First-principles data

Calculations on the reaction MoO2(acac)2 → C10H13MoO6* + H* (by C-H scission, on the surface's metal atoms; MoO2(acac)2 = bis(acetylacetonato)dioxomolybdenum) on bare cubic TaN(100), distorted (1.54 nm² cell) with RPBE//r2SCAN+rVV10 (remark: r2SCAN+rVV10 missed its lab check on barriers; crowded by its periodic images; its electronic state is in doubt; other bonds change too; the ideal slab's distortion is peculiar to this cell) yield a largest barrier from a minimum on the path itself of 0.76 eV.

Calculations on the reaction C8H17S* + H2O → OctSH + OH* at a full inhibitor layer of 1-octanethiol (bound by OctSH → C8H17S* + ½ H2; 6.1 per nm²) on bare W(110) (1.48 nm² cell) with r2SCAN+rVV10 (remark: this method missed its lab check on layers' densities and losses; a higher saddle may lie on the way; other bonds change too) yield a largest barrier from a minimum on the path itself of 0.94 eV.